DFT results

Cleavage through a sheet of Si on Cu sites in the (100) plane of Cu (space group Fm-3m) (3.92 Si per nm² or 1 per 4 primitive cells of the plane, neutral cell, cut between atomic planes 1.79 Å apart) was studied in r2SCAN (remark: not checked against measurements), where its change in the rigid work of separation per Si atom (from the pure crystal's) equals -0.26 eV, its peak traction (in rigid separation) equals 23.0 GPa and its relative change in the peak traction (from the pure crystal's) equals -2.2 %.
Within r2SCAN+rVV10 on r2SCAN geometries, (100) cleavage through a layer of substitutional Si on N sites in TiN (space group Fm-3m) (Si at 2.79 atoms per nm² = 1 per 4 primitive cells of the plane, no net charge, fracture between atomic planes spaced 2.12 Å, Ti+N-terminated on both sides) (remark: not checked against measurements) is found to have a change in the rigid work of separation per Si atom (from the pure crystal's) of -1.39 eV, a peak traction (in rigid separation, estimated at r2SCAN's peak opening) of 28.2 GPa and a relative change in the peak traction (from the pure crystal's, estimated at r2SCAN's peak opening) of -17.0 %.
(10-10) cleavage through a layer of substitutional Si on Ta sites in TaN (space group P-6m2) (WC prototype, Si coverage 2.95 nm⁻², i.e. 1 Si per 4 primitive in-plane cells, charge-neutral supercell, cut through an interplanar gap of 1.70 Å, one face N-terminated and the other Ta-terminated) was studied in r2SCAN+rVV10 on r2SCAN geometries (remark: not checked against measurements; r2SCAN probably overstates the clean faces' magnetism), where its change in the rigid work of separation per Si atom (from the pure crystal's) equals -3.71 eV, its peak traction (in rigid separation, estimated at r2SCAN's peak opening) equals 46.7 GPa and its relative change in the peak traction (from the pure crystal's, estimated at r2SCAN's peak opening) equals -28.1 %.